Ag15InSn4 (space group P4/mmm) by r2SCAN → per-atom electron population of the occupied Sn(5s) states 1.7, centre of gravity of the occupied Sn 5s states with respect to the Fermi energy -7.42 eV, per-atom electron population of the occupied Sn(5p) states 3.1, centre of gravity of the occupied Sn 5p states with respect to the Fermi energy -3.33 eV